First-principles data

Calculations on a T-phase (P42/nmc) HfO<sub>2</sub> (001) film with 6 layers of metal ions and vacuum on both sides (planes indexed using lattice constants 3.6, 3.6, 5.2 Å, after adsorption of 4 H<sub>2</sub>O on each face of the 25 Å² cell) with r2SCAN on r2SCAN+rVV10 geometries (remark: not checked against measurements; it may have no barrier to the lower form; only metastable) yield an energy with respect to the bulk monoclinic (P21/c) phase and isolated H<sub>2</sub>O at 0 K of -58.4 meV per cation.
With LDA on r2SCAN+rVV10 geometries, we obtain for a freestanding (210)-oriented antipolar Pbca ZrO<sub>2</sub> thin film with a thickness of 8 cation layers (planes indexed using lattice constants 10.1, 5.3, 5.1 Å, after adsorption of 6 H<sub>2</sub>O on each face of the 74 Å² cell) (remark: not checked against measurements) an energy with respect to the bulk monoclinic (P21/c) phase and isolated H<sub>2</sub>O at 0 K of -171.8 meV per cation and a ΔE<sub>bulk</sub> of the parent phase relative to the m-phase (P21/c) of 26.4 meV per cation.
With one-shot HSE06 on r2SCAN+rVV10 orbitals and geometries, we obtain for a free-standing (010) film of 2 cation layers cut from polar orthorhombic (Pca21) Hf0.5Zr0.5O2 (polar axis c, Hf and Zr in alternate planes, with 2 H2O taken up on each face per 27 Å² cell) (remark: not checked against measurements) an energy with respect to the bulk monoclinic (P21/c) phase and isolated H<sub>2</sub>O at 0 K of 22.8 meV per cation.